Computed values

At the GGA-PBE level, the (111) surface of Ni (Fm-3m) (12.2 Å film) shows a mean nearest-neighbour (NN) spacing of 2.471 Å, a film thickness (nucleus to nucleus) of 10.09 Å and a minimum nearest-neighbour distance of 2.464 Å. At the SCAN level, a two-dimensional crystal of Pb2CdBr6 shows a VBM depth below vacuum of 7.2 eV. According to GGA-PBEsol, Cu4OSe (P-43m) has a volume of 17 Å³/atom. According to GGA-PBEsol, the WZrN2 (11-20) surface (P-6m2) (5.5 Å thick film) has an electronic density of states near the Fermi level (within about 0.2 eV) of 0.215 states/eV per atom.